DFT results

We ran GGA-PBEsol on ordered Zr0.125Ti0.875N (C2/m) ((001) plane strained biaxially by +1%) and found that its maximum distance from Zr to its first-shell neighbors is 2.196 Å and its ε⊥ (normal to the (001) plane) is -0.697 %.

When CuZr (Cm) ((001) plane strained biaxially by +0.75%) is calculated with GGA-PBE, the maximum distance from Zr to its first-shell neighbors is 3.339 Å and the ε⊥ (normal to the (001) plane) is -0.932 %.

When ordered Hf0.25Zr0.75O2 (Cmmm) (under 4 GPa) is calculated with GGA-PBEsol, the maximum distance from Zr to its first-shell neighbors is 2.186 Å and the dilatation ΔV/V is -1.481 %.

We ran GGA-PBE on HfZrTiN3 (Imm2) ((001) plane strained biaxially by -2%) and found that its maximum distance from Zr to its first-shell neighbors is 2.311 Å and its ε⊥ (normal to the (001) plane) is 1.512 %.

When ordered Hf0.5Zr0.5VSiGe (Pmm2) is calculated with GGA-PBEsol, the maximum distance from Zr to its first-shell neighbors is 2.945 Å.

We ran r²SCAN on ZrTa2Si6 (C222) ((010) plane strained biaxially by -2.4%) and found that its maximum distance from Zr to its first-shell neighbors is 2.902 Å and its ε⊥ (normal to the (010) plane) is 0.906 %.

We ran GGA-PBEsol on ordered Hf0.5Zr0.5NiAl (Amm2) ((001) plane strained biaxially by +2%) and found that its maximum distance from Zr to its first-shell neighbors is 3.029 Å and its ε⊥ (normal to the (001) plane) is -1.793 %.

We ran GGA-PBE on ZrNb5 (P2/m) (+1.5% uniaxial strain parallel to [010]) and found that its maximum distance from Zr to its first-shell neighbors is 3.405 Å and its mean transverse normal strain is -0.647 %.

We ran GGA-PBE on ZrTa3Si2 (Pmc2_1) ((001) plane strained biaxially by +3%) and found that its maximum distance from Zr to its first-shell neighbors is 3.494 Å and its ε⊥ (normal to the (001) plane) is -2.320 %.

When ordered Hf0.6Zr0.4S2 (C2/m) (+1% uniaxial strain parallel to [010]) is calculated with PBE+D3(BJ), the maximum distance from Zr to its first-shell neighbors is 2.561 Å and the mean transverse normal strain is -0.177 %.

When ZrTiN2O (Cm) (+0.8% uniaxial strain parallel to [100]) is calculated with GGA-PBEsol, the maximum distance from Zr to its first-shell neighbors is 2.511 Å and the mean transverse normal strain is -0.299 %.

We ran GGA-PBEsol on HfZr5N6 (Cm) ((001) plane strained biaxially by -1.6%) and found that its maximum distance from Zr to its first-shell neighbors is 2.324 Å and its ε⊥ (normal to the (001) plane) is 1.152 %.

We ran GGA-PBEsol on ZrTi3O8 (C222) (+1.5% uniaxial strain along [001]) and found that its maximum distance from Zr to its first-shell neighbors is 2.107 Å and its mean transverse normal strain is -0.637 %.

When ordered Hf0.75Zr0.25O2 (Pmm2) ((010) plane strained biaxially by +3%) is calculated with GGA-PBEsol, the maximum distance from Zr to its first-shell neighbors is 2.093 Å and the ε⊥ (normal to the (010) plane) is -2.307 %.

When ordered Hf0.25Zr0.25Ti0.5O2 (C222) ((100) plane strained biaxially by -1%) is calculated with r²SCAN, the maximum distance from Zr to its first-shell neighbors is 2.157 Å and the ε⊥ (normal to the (100) plane) is 1.169 %.

When Zr2NiZnAl2 (C2/m) ((001) plane strained biaxially by -1%) is calculated with GGA-PBEsol, the maximum distance from Zr to its first-shell neighbors is 3.405 Å and the ε⊥ (normal to the (001) plane) is 0.991 %.